Calculated properties

r2SCAN+rVV10 gives H₂/hexagonal La₂O₃(0001) (clean) (non-dissociative adsorption, θ = 0.83 nm⁻²) an E_def(surface) of 0.00 eV, an E(adsorbate in adsorbed geometry) − E(relaxed free adsorbate) of 0.00 eV, an interaction energy of adsorbate and substrate frozen in their adsorbed geometries of -0.11 eV, a nonlocal dispersion component of E_ads of -0.04 eV, a zero-point vibrational energy difference upon adsorption of 0.07 eV and a highest-frequency harmonic mode of the adsorbate of 4324 cm⁻¹. r2SCAN+rVV10 gives CHF3 adsorbed on chlorinated monoclinic HfO2(-111), with 2.3 terminal Cl and 6.9 bridging Cl per nm² (coverage 0.76 per nm², intact) an E_def(surface) of 0.00 eV, an E(adsorbate in adsorbed geometry) − E(relaxed free adsorbate) of 0.00 eV, an interaction energy of adsorbate and substrate frozen in their adsorbed geometries of -0.26 eV, a nonlocal dispersion component of E_ads of -0.14 eV, a zero-point vibrational energy difference upon adsorption of 0.01 eV and a highest-frequency harmonic mode of the adsorbate of 3127 cm⁻¹. r2SCAN+rVV10 predicts that HfCp(NMe2)3 adsorbed on bare CoSi2(111), ending in a Si-Co-Si trilayer (non-dissociative adsorption, θ = 0.91 nm⁻²) (remark: partly dissociated, with a bond stretched by over 18%) has an E_def(surface) of 0.23 eV and an interaction energy of adsorbate and substrate frozen in their adsorbed geometries of -7.03 eV. r2SCAN+rVV10 predicts that acetic acid adsorbed on AlN(0001), with three F for every four top Al atoms (non-dissociative adsorption, θ = 1.00 nm⁻²) (remark: the slab has an unscreened polarization field; a bond of the surface opens) has an E_def(surface) of 1.23 eV, an E(adsorbate in adsorbed geometry) − E(relaxed free adsorbate) of 0.54 eV, an interaction energy of adsorbate and substrate frozen in their adsorbed geometries of -4.92 eV and a nonlocal dispersion component of E_ads of -0.28 eV. r2SCAN+rVV10 gives adsorbed HBr on clean anatase-TiO₂(001) (non-dissociative adsorption, θ = 0.78 nm⁻²) (remark: the real surface's reconstruction is left out; the surface is metastable, as it has a lower form; at best metastable, as a reacted form is lower in r2SCAN+rVV10; a bond of the surface opens) an E_def(surface) of 0.34 eV, an E(adsorbate in adsorbed geometry) − E(relaxed free adsorbate) of 0.00 eV, an interaction energy of adsorbate and substrate frozen in their adsorbed geometries of -0.86 eV, a nonlocal dispersion component of E_ads of -0.11 eV, a zero-point vibrational energy difference upon adsorption of 0.06 eV and a highest-frequency harmonic mode of the adsorbate of 2505 cm⁻¹. r2SCAN+rVV10 predicts that the HCOOH adsorption complex on an isolated two-dimensional WS₂ single layer (non-dissociative adsorption, θ = 0.72 nm⁻²) has an E_def(surface) of 0.00 eV, an E(adsorbate in adsorbed geometry) − E(relaxed free adsorbate) of 0.00 eV, an interaction energy of adsorbate and substrate frozen in their adsorbed geometries of -0.24 eV, a nonlocal dispersion component of E_ads of -0.14 eV, a zero-point vibrational energy difference upon adsorption of 0.01 eV and a highest-frequency harmonic mode of the adsorbate of 3580 cm⁻¹. r2SCAN+rVV10 gives Sn(NMe2)4 adsorbed on bare θ-TaN(0001), ending in Ta (non-dissociative adsorption, θ = 1.12 nm⁻²) (remark: the surface is metastable, as it has a lower form; at best metastable, as a reacted form is lower in r2SCAN+rVV10) an E_def(surface) of 0.04 eV, an E(adsorbate in adsorbed geometry) − E(relaxed free adsorbate) of 0.29 eV, an interaction energy of adsorbate and substrate frozen in their adsorbed geometries of -1.57 eV and a nonlocal dispersion component of E_ads of -0.87 eV. r2SCAN+rVV10 predicts that dicobalt hexacarbonyl tert-butylacetylene adsorbed on bare TiN(111), ending in Ti (coverage 0.68 per nm², intact) (remark: partly dissociated, with a bond stretched by over 18%; may include a change of the slab's magnetic state; the slab's magnetism is unchecked; the slab's magnetism is probably much exaggerated; at best metastable, as a reacted form is lower in r2SCAN+rVV10) has an E_def(surface) of 1.11 eV, an E(adsorbate in adsorbed geometry) − E(relaxed free adsorbate) of 14.56 eV, an interaction energy of adsorbate and substrate frozen in their adsorbed geometries of -28.93 eV and a nonlocal dispersion component of E_ads of -1.42 eV.